First-principles data

1. tetragonal Cs$_2$GeCl$_5$Br (100) surface (space group I4mm), 11.0 Å thick: r2SCAN meta-GGA E$_{surf}$ 0.1 J m⁻²
2. trigonal Pt$_3$CuAl$_6$ (11$\bar{2}$0) surface (space group P3m1), 6.3 Å thick: HSE03 (remark: doubtful: it includes the strain energy of another functional's geometry) E$_{surf}$ 1.5 J m⁻²
3. monoclinic Cs$_2$BaI$_4$ (001) surface (space group C2/m), 9.3 Å thick: r2SCAN meta-GGA E$_{surf}$ 0.1 J m⁻²
4. orthorhombic Y$_2$IrNi (010) surface (space group Amm2), 5.8 Å thick: r2SCAN+rVV10 E$_{surf}$ 1.8 J m⁻²
5. monoclinic Ba$_2$Ca$_3$Ag$_2$ (110) surface (space group C2/m), 4.2 Å thick: HSE03 (remark: doubtful: it includes the strain energy of another functional's geometry) E$_{surf}$ 0.5 J m⁻²
6. tetragonal TiCoNiZn (100) surface (space group I$\bar{4}$m2), 7.7 Å thick: HSE06 hybrid DFT (remark: doubtful: it includes the strain energy of another functional's geometry) E$_{surf}$ 2.4 J m⁻²
7. Sc3Sb2S (space group P-3m1), (11-20) surface, 7.8 Å film: optB88-vdW (remark: doubtful: it includes the strain energy of another functional's geometry) E$_{surf}$ 1.0 J m⁻²
8. K2NaTiOF5 (space group I4mm), (100) surface, 8.8 Å film: HSE12s (remark: doubtful: it includes the strain energy of another functional's geometry) E$_{surf}$ 0.4 J m⁻²
9. trigonal InGaTe (11$\bar{2}$0) surface (space group P3m1), 4.2 Å thick: TM (remark: doubtful: it includes the strain energy of another functional's geometry) E$_{surf}$ 0.4 J m⁻²
10. trigonal ZrMo$_2$SiC$_4$ (11$\bar{2}$0) surface (space group P3m1), 5.1 Å thick: PET-OMat-S (machine-learned potential) E$_{surf}$ 1.9 J m⁻²
11. tetragonal Ta$_6$Mo (001) surface (space group I4/mmm), 11.5 Å thick: SevenNet-l3i5 (machine-learned potential) E$_{surf}$ 2.4 J m⁻²
12. TaRuCo (space group P63/mmc), (10-10) surface, 14.6 Å film: DFT (PBEsol) E$_{surf}$ 2.9 J m⁻²
13. Ba2AuSe (space group Cmcm), (001) surface, 11.8 Å film: HISS (remark: doubtful: it includes the strain energy of another functional's geometry) E$_{surf}$ 0.6 J m⁻²
14. V2Ni13 (space group P-1), (100) surface, 8.5 Å film: HSE06 hybrid DFT (remark: doubtful: it includes the strain energy of another functional's geometry) E$_{surf}$ 2.5 J m⁻²
15. Fe3As (space group P63/mmc), (0001) surface, 4.2 Å film: DFT-LDA (remark: doubtful: it includes the strain energy of another functional's geometry) E$_{surf}$ 1.8 J m⁻²
16. NbWB (space group Cmcm), (001) surface, 6.3 Å film: r2SCAN+SOC E$_{surf}$ 3.7 J m⁻²
17. tetragonal Na$_4$SnSe$_4$ (001) surface (space group P$\bar{4}$2$_1$c), 7.3 Å thick: DFT (PBEsol) E$_{surf}$ 0.3 J m⁻²
18. monoclinic Ca$_2$Zn$_3$In (010) surface (space group Cm), 9.1 Å thick: r2SCAN meta-GGA E$_{surf}$ 1.0 J m⁻²
19. trigonal FeCo$_3$ (10$\bar{1}$0) surface (space group P$\bar{3}$m1), 4.2 Å thick: r2SCAN meta-GGA E$_{surf}$ 2.3 J m⁻²
20. LaYRuCu (space group F-43m), (110) surface, 12.2 Å film: HSE06 hybrid DFT (remark: doubtful: it includes the strain energy of another functional's geometry) E$_{surf}$ 1.0 J m⁻²
21. orthorhombic La$_2$Cu$_2$O$_5$ (010) surface (space group Pbam), 10.4 Å thick: DFT-LDA (remark: doubtful: it includes the strain energy of another functional's geometry) E$_{surf}$ 0.9 J m⁻²
22. tetragonal Ag$_4$SnSe$_5$ (001) surface (space group I4/m), 5.5 Å thick: HSE06 hybrid DFT (remark: doubtful: it includes the strain energy of another functional's geometry) E$_{surf}$ 0.2 J m⁻²
23. hexagonal Cu$_3$Ge (0001) surface (space group P6$_3$/mmc), 12.5 Å thick: HSE06 hybrid DFT (remark: doubtful: it includes the strain energy of another functional's geometry) E$_{surf}$ 0.9 J m⁻²
24. cubic ZrN (110) surface, 9.7 Å thick: AM05 E$_{surf}$ 2.9 J m⁻²
25. monoclinic Au$_2$Cu$_8$Ge (110) surface (space group C2/m), 9.6 Å thick: HSE06 hybrid DFT (remark: doubtful: it includes the strain energy of another functional's geometry) E$_{surf}$ 1.2 J m⁻²
26. orthorhombic NaP (001) surface (space group P2$_1$2$_1$2$_1$), 5.0 Å thick: DFT-LDA (remark: doubtful: it includes the strain energy of another functional's geometry) E$_{surf}$ 0.4 J m⁻²
27. YCoRuGe2 (space group I-4m2), (100) surface, 10.1 Å film: MACE-MPA-0 (machine-learned potential) E$_{surf}$ 1.6 J m⁻²
28. orthorhombic V$_3$Mo (001) surface (space group Cmcm), 6.4 Å thick: DFT-LDA (remark: doubtful: it includes the strain energy of another functional's geometry) E$_{surf}$ 3.1 J m⁻²
29. rhombohedral MnFe$_2$Ni$_2$ (0001) surface (space group R$\bar{3}$m), 8.0 Å thick: HSE06 hybrid DFT (remark: doubtful: it includes the strain energy of another functional's geometry) E$_{surf}$ 2.2 J m⁻²
30. tetragonal Nb$_5$Pd$_4$Au (110) surface (space group P4/mmm), 7.9 Å thick: r2SCAN+SOC (remark: doubtful: it includes the strain energy of another functional's geometry) E$_{surf}$ 2.2 J m⁻²
31. rhombohedral SrPuO$_4$ (11$\bar{2}$0) surface (space group R$\bar{3}$m), 7.8 Å thick: HSE06 hybrid DFT (remark: doubtful: it includes the strain energy of another functional's geometry) E$_{surf}$ 0.4 J m⁻²
32. tetragonal LaY$_2$In (100) surface (space group I$\bar{4}$m2), 4.8 Å thick: HSE06 hybrid DFT (remark: doubtful: it includes the strain energy of another functional's geometry) E$_{surf}$ 0.7 J m⁻²